{"compound": "Ca2SbPO6", "space_group": "Fm-3m, no. 225", "system": "pressurized to 12 GPa", "method": "DFT-PBE", "softest optical mode frequency at q = 0 (negative if unstable) [cm⁻¹]": -224.6}
{"compound": "InS", "space_group": "P63/mmc", "method": "GW (G₀W₀@PBE)", "computed band gap [eV]": 1.48, "experiment": "InS (orthorhombic, Pnnm): band gap 1.9 eV"}
{"compound": "Ba2FeTaO6", "space_group": "Fm-3m", "method": "PBE+U", "a [Å]": 8.174}
{"compound": "HfZrMo2N4", "space_group": "Pmm2, no. 25", "system": "-1% (001) biaxial strain", "method": "DFT-PBEsol", "computed band gap [eV]": 0.00}